Calculated properties

amorphous SiO2 with 4.1 OH per nm², reaction O-H* + CoCp(CO)2 → O-Co(CO)2* + CpH (CoCp(CO)2 = dicarbonyl(cyclopentadienyl)cobalt) at a full inhibitor layer of bis(dimethylamino)dimethylsilane (bound by SiMe2(NMe2)2 + H* → SiC4H12N* + C2H7N; 2.1 per nm²), less one molecule per cell,, 1.45 nm² cell, gas at 10 Pa | transition-state theory on rev-vdW-DF2//r2SCAN+rVV10 (remark: not checked against measurements; one patch of a glass that a learned potential made; the reference layer relaxed to a lower form; the slab has a lower form; with estimated vibrations) | log10 of the rate constant of the reaction from the adsorbed state in s⁻¹ (250 °C): -6.4
non-crystalline HfO$_{2}$ with 6.7 surface OH groups per square nanometer, reaction O-H* + Y(MeCp)3 → O-Y(MeCp)2* + MeCpH (Y(MeCp)3 = tris(methylcyclopentadienyl)yttrium) at a full inhibitor layer of aniline (bound by aniline + OH* → C6H6N* + H2O; 4.2 per nm²), less one molecule per cell,, 10 Pa gas pressure, 1.19 nm² cell | transition-state theory on r2SCAN+rVV10 (remark: not checked against measurements; a surface atom is drawn up, over an unknown barrier; an unconfirmed saddle; one patch of a glass that a learned potential made; with estimated vibrations) | log10 of the prefactor of the reaction from the adsorbed state in s⁻¹ (250 °C): 11.1 | log10 of the rate constant of the reaction from the adsorbed state in s⁻¹ (250 °C): -11.7
TiN(111) capped by 1 ML O in the next-layer N positions, with one in three O bearing H, reaction O-H* + Ru(PhEt)(Et-chd) → O-Ru(PhEt)(Et-chd·H)* (Ru(PhEt)(Et-chd) = (1-ethyl-1,4-cyclohexadiene)(ethylbenzene)ruthenium), 0.93 nm² periodic slab model | r2SCAN+rVV10 | lower bound on the transition state's imaginary frequency: 651 cm-1
bare Cu(111) surface, reaction HfCpCl3 → Hf(C5H5)Cl2* + Cl* (HfCpCl3 = trichloro(cyclopentadienyl)hafnium) at a full inhibitor layer of acetic acid (bound by AcOH → C2H3O2* + ½ H2; 6.7 per nm²), less one molecule per cell,, 1.48 nm² periodic slab model | rev-vdW-DF2//r2SCAN+rVV10 (remark: not checked against measurements; the inhibitors move aside, over an unknown barrier; the top may be a constrained point on the way into the layer) | transition-state energy (relative to the separated reactants): -0.52 eV | shift of the transition-state energy by the inhibitor (inhibited less uninhibited surface, each at its best site): 0.06 eV
amorphous WO$_{3}$ surface bearing 4.1 OH groups per square nanometer, a model of the native oxide on W metal, MoCl5 adsorbed on a full inhibitor layer of ethanol (bound by EtOH + OH* → C2H5O* + H2O; 3.4 per nm²), less one molecule per cell,, 10 Pa gas pressure, 1.46 nm² cell | transition-state theory on HSE06-D3(BJ)//r2SCAN+rVV10 (remark: not checked against measurements; one patch of a glass that a learned potential made; with estimated vibrations) | log10 of the equilibrium fractional coverage by the intact molecule, ignoring reactions (400 °C): -5.6
bare W(110) surface, dimethylbis(methylcyclopentadienyl)hafnium adsorbed on a full inhibitor layer of bis(dimethylamino)dimethylsilane (bound by SiMe2(NMe2)2 → SiC4H12N* + C2H6N*; 1.3 per nm²), 1.48 nm² periodic slab model | rev-vdW-DF2//r2SCAN+rVV10 (remark: not checked against measurements) | molecular adsorption energy (negative if bound): -0.58 eV
bare Ru(0001), reaction Ru(tmm)(CO)3 → C7H5O3Ru* + H* (by C-H scission; Ru(tmm)(CO)3 = tricarbonyl(trimethylenemethane)ruthenium) at a full inhibitor layer of 1-hexene (bound by BuCHCH2 → C6H11* + ½ H2; 4.4 per nm²), 1.57 nm² cell | optB88-vdW//r2SCAN+rVV10 (remark: not checked against measurements; the inhibitors move aside, over an unknown barrier) | reaction energy (from the separated reactants to the adsorbed products): 0.99 eV
bare Co(0001) surface, reaction HfCp2Cl2 → C10H9Cl2Hf* + H* (by C-H scission; HfCp2Cl2 = dichlorobis(cyclopentadienyl)hafnium), 10 Pa gas pressure, 0.84 nm² cell | transition-state theory on r2SCAN+rVV10 (remark: this method missed its lab check on sticking probabilities; with estimated vibrations) | log10 of the reverse rate constant in s⁻¹ (250 °C): 2.8 | log10 of the reaction probability per collision (250 °C): 0.0